Simulation summary

Ti2Hf2CN3 (R-3m, No. 166) | PBEsol | formation energy -1.71 eV per atom
CoRuV2Ge2 (Pmn21, No. 31) | LDA (remark: doubtful: it includes the strain energy of another functional's geometry) | formation energy -0.25 eV per atom
PdTiSi2 (Pmn21, No. 31) | PBE (remark: doubtful: it includes the strain energy of another functional's geometry) | formation energy -0.51 eV per atom
PbGe4C5 (R3m, No. 160) | r2SCAN+rVV10 (remark: doubtful: it includes the strain energy of another functional's geometry) | formation energy 0.62 eV per atom
ZnCd4HgS6 (Pm) | rev-vdW-DF2 | formation energy -0.68 eV per atom
InKSe2 (I-42d, No. 122) | PBE | formation energy -0.89 eV per atom
TaSiC2 (P63mc, No. 186) | PBEsol | formation energy 0.09 eV per atom
m-GaTe, sheet, 1L | LDA (remark: doubtful: it includes the strain energy of another functional's geometry) | formation energy -0.25 eV per atom
NiCoGeSi (P21/m, No. 11) | PBEsol | formation energy -0.49 eV per atom
Al2PAs (R3m, No. 160) | PBE | formation energy -0.55 eV per atom
SnTiSi2O8 (P3m1, No. 156) | optB88-vdW (remark: doubtful: it includes the strain energy of another functional's geometry) | formation energy -2.42 eV per atom
Sb4S3Se3 (Pm) | LDA (remark: doubtful: it includes the strain energy of another functional's geometry) | formation energy -0.29 eV per atom
Ta3Nb3C4N2 (Pm) | r2SCAN | formation energy -0.63 eV per atom
Zn2CdPtSc2 (Amm2, No. 38) | PET-OMAD-S (machine-learned potential) | formation energy -0.57 eV per atom
PtMoW2Te8 (Pm, No. 6) | LDA (remark: doubtful: it includes the strain energy of another functional's geometry) | formation energy -0.08 eV per atom
GeS2O6 (P21/c) | SevenNet-l3i5 (machine-learned potential) | formation energy -1.19 eV per atom